Calculated properties

Formula & Symmetry & Case & Method & Remark & Result \\
\hline
intermetallic Mn$_3$Sn(0001) surface & P6$_3$/mmc & film 6.4 angstroms in thickness & DFT (r2SCAN) & doubtful & vacuum work function 4.3 eV \\
lead bismuth telluride (Pb$_2$Bi$_2$Te$_5$) & P-3m1 & $\mathrm{Al_{Pb}}$ center, site fraction 1/8 & DFT (PBE) & doubtful: it includes the strain energy of another functional's geometry & substitutional energy 0.3 eV \\
ordered PbSe$_{0.6}$Te$_{0.4}$(100) surface & C2/m & film 6.4 angstroms in thickness & DFT (LDA) & doubtful: it includes the strain energy of another functional's geometry & surface energy σ 0.6 J m⁻² \\
TaWN2 & P3m1 & (11-20) surface, 7.5 Å film & DFT (PBEsol) & doubtful: it includes the strain energy of another functional's geometry & surface energy σ 1.6 J m⁻² \\